Simulation summary

- Hg4SSeTe2 (P3m1, no. 156): DFT (r2SCAN) cell parameter a 4.470 Å, unit-cell edge length c 29.29 Å, D_calc 7.655 g/cm3, average nearest-neighbor distance ⟨d_NN⟩ 2.704 Å, shortest Se–neighbor distance in the first coordination shell 2.687 Å, largest Se–ligand distance in the first coordination shell 2.717 Å
- Sn2SSe (R-3m), R-3m order with 38% unlike pairs: DFT (PBEsol) D_calc 5.795 g/cm3, average nearest-neighbor distance ⟨d_NN⟩ 2.907 Å, cell parameter a 4.136 Å, unit-cell edge length c 80.87 Å
- Li2AsTaO6 (R3, no. 146): MACE-MPA-0+D3(BJ) (machine-learned potential) elastic tensor component C44 28.67 GPa, polycrystalline Poisson's ratio ν (Hill average) 0.264, v_L (polycrystal) 5.177 km/s, polycrystalline shear wave velocity 2.933 km/s, elastic Debye temperature θ_D 445.3 K
- Hf3ZrN2 (Cc, no. 9): DFT (r2SCAN) (remark: doubtful: it includes the strain energy of another functional's geometry) energy difference ΔE with respect to the Amm2 ordered configuration -0.097 meV atom⁻¹
- Ag3Sb (Pmm2), +4.5% shear strain between [001] and [010]: SevenNet-l3i5 (machine-learned potential) E(ε) − E(0) 1.845 meV atom⁻¹, shear stress τ 0.636 GPa
- W2Mo2S7Se (Pm, no. 6), -2% uniaxial strain along [010]: PBE+D3(BJ) computed band gap E_g 0.81 eV
- Pb2HfTiO6 (P4/mmm, no. 123): optB86b-vdW m_h* (harmonic average over directions) 0.450 m0
- NiPdSi (F-43m), on the lattice of PtPdSi: DFT (PBEsol) magnetization M 0.00 Bohr magnetons per atom
- CaCeZr2O7 (Imma, no. 74): MACE-MPA-0 (machine-learned potential) enthalpy of formation -3.46 eV/atom
- Zr3Si3N8 (R3, no. 146), +2.4% biaxial strain in the (0001) plane: DFT (r2SCAN) (0001) out-of-plane strain -1.328 %
- In3PAsSb (Cm): PBE+D3(BJ) (remark: doubtful: it includes the strain energy of another functional's geometry) enthalpy of formation -0.11 eV/atom
- In2GaAlO6 (Cm), -2% biaxial strain in the (001) plane: PBE0@PBE computed band gap E_g 3.75 eV
- titanium dioxide (P3221, no. 154), +0.8% biaxial strain in the (0001) plane: PET-OMAD-S (machine-learned potential) lowest optical phonon frequency at Γ (imaginary shown as negative) 40.08 cm-1
- Nb2TiC3 (Immm): DFT (PBE) cell parameter a 3.137 Å, b 4.432 Å, unit-cell edge length c 9.405 Å, D_calc 6.851 g/cm3, average nearest-neighbor distance ⟨d_NN⟩ 2.201 Å
- PbTiO3 (Pm-3m), on the lattice of PbZrO3: GW (G0W0 from PBE) computed band gap E_g 2.51 eV
- HgZn (P-6m2, no. 187): r²SCAN+D3(BJ) average volume per atom 19.2 Å³ per atom